DFT results

harmonic transition-state theory on rev-vdW-DF2 gives the reaction MoO2I* → MoOI* + O* on Si-terminated tetragonal MoSi2(112) (remark: this method missed its lab check on barriers; only an estimate, as no saddle converged) a log10(k_rev/s⁻¹) at 300 °C, per site at unit coverages of 6.9.
r²SCAN+SOC gives HfV2H4 (I41/a) (r2SCAN structure) a Sharvin conductance per unit area through the (001) plane of 0.405 ×10¹⁵ S/m², a Sharvin conductance per unit area through the (100) plane of 0.536 ×10¹⁵ S/m², a Sharvin conductance per unit area through the (110) plane of 0.529 ×10¹⁵ S/m², a Sharvin conductance per unit area through the (101) plane of 0.531 ×10¹⁵ S/m² and a Sharvin conductance per unit area through the (111) plane of 0.533 ×10¹⁵ S/m².
RPBE on rescaled rev-vdW-DF2 geometries gives Sn_Si in PtSi(011) (Si termination, depth 3.1 Å) (axis convention b < a < c) (remark: the same calculation in rev-vdW-DF2 missed its lab check on pure metals) a ΔE_sub for host + α-Sn(s) → Sn-substituted host + Si(s) of 0.96 eV and an energy of the impurity at this site relative to the same kind of site 5.1 Å deep (negative means more stable here) of -0.03 eV.
HSE06 on r²SCAN+rVV10 geometries predicts that a bilayer of α-In2Se3-type Ga2S3 (fourfold side down) on α-In2Se3-type Ga2S3 (fourfold side up) in AcBbA CbBaC stacking (sites lettered from the bottom, anions in capitals) (remark: not checked against measurements) has an E_VBM − E_vac(top) at 0.31 of the way from Γ to M of -7.505 eV, a share of the VBM partial charge density in layer 1 from the bottom of 50 %, a share of the VBM partial charge density in layer 2 from the bottom of 50 %, a zone-center conduction-band minimum (CBM) measured from the upper-surface vacuum level of -4.877 eV, a layer 1 contribution to the CBM (layers counted from the bottom) of 50 % and a layer 2 contribution to the CBM (layers counted from the bottom) of 50 %.
rev-vdW-DF2 gives the reaction SiHOC(CF3)(CHC(CF3)(O))* → hfac* + SiH* on Ir(111) (hfac: hexafluoroacetylacetonate) a dTS(O-Si), breaking bond of 2.41 angstrom, a TS imaginary mode frequency with a frozen slab (absolute value) of 182 cm⁻¹, a net Bader charge on the adsorbate in the activated complex of 0.28 e and a zero-point energy contribution to the forward activation barrier of -0.01 eV.
RPBE gives tetragonal WSi2 (I4/mmm) (C11b, (110)[1-11] shear at constant hydrostatic stress σh = 2 GPa (tensile), other σij relaxed, stress and strain referenced to the state under σh alone) a true shear stress at a shear strain of 21% of 25.0 GPa, a true shear stress at a shear strain of 24.5% of 25.4 GPa, a true shear stress at a shear strain of 26.2% of 25.2 GPa and a true shear stress at a shear strain of 28% of 24.4 GPa.
r²SCAN predicts that Cl substituting for Cu at the coincidence interface of Al-terminated θ-CuAl2(001) with TiN(001) (most stable site, solute coverage 1 atom per 0.72 nm², 1:4 coincidence cell, 0° rotation, TiN strained 0.3% and 0.3%) (remark: an idealized interface, with no sites tried inside the TiN) has a minimum Cl-Al distance from the solute of 2.33 angstrom, a minimum Cl-Ti distance from the solute of 2.50 angstrom, a minimum Cl-N distance from the solute of 2.83 angstrom and a chlorine solute atomic volume from Voronoi analysis of 17.8 Å^3.
r²SCAN+rVV10 on rescaled PBEsol geometries predicts that the densely packed, square-faceted A step on the (111) facet of cubic Cu (Fm-3m) (single-layer height, without reconstruction) (remark: this method missed its lab check) has a step energy per unit length relative to that of the close-packed B step (triangular microfacet), as a ratio of 1.06 and an E_step per unit length (extrapolated to L → ∞ from terrace widths L = 5.8–12.4 Å) of 129.6 meV/Å.
B3LYP-D4/C-PCM gives the first transition state in the wet etching of SnO2 by F⁻(aq), modeled as Sn-O bond breaking in the Sn(OH)3-OSn(OH)3 cluster (6 further explicit waters, etchant at 1 mol/L, a path on which the metal first binds the new group; at this point: Sn-F forms and H transfer) a distance between the central Sn and the leaving O of 2.096 angstrom, an imaginary frequency (absolute value) of 115 cm⁻¹, a length of the forming Sn–F bond of 2.944 angstrom and an entering group–reaction centre–leaving group angle of 83 degrees.
GGA-PBEsol gives isolated Mo(ads) at step B (triangular microfacet) of Au(111) (remark: the same calculation in r2SCAN+rVV10 missed its lab check on metal adatoms; the adatom is metastable, as it's lower once it enters or rearranges the surface) an adsorption energy at the base of the step, with respect to an isolated atom (negative means binding) of -3.997 eV.
r²SCAN+rVV10 gives a single Si adatom on bare CoSi2(111), ending in a Si-Co-Si trilayer (remark: this method missed its lab check on barriers) a lowest-barrier direction's hop activation energy of 0.845 eV.
PBE0-D3(BJ)/SMD//B3LYP-D4 with no outer waters predicts that the aqueous conversion of [Cu(C3H6NO2)(H2O)4]⁺ (octahedral, doublet, ligand bound by 1 amine N and 1 carboxyl O) to [Cu(C3H6NO2)(H2O)3]⁺ (square pyramidal, doublet, ligand bound by 1 amine N and 1 carboxyl O) (balanced by liquid water; ligand, in any protonation state: β-alaninate) (remark: not checked against measurements) has a standard Gibbs energy change (ΔG°, 25 °C) of -3.1 kJ mol⁻¹.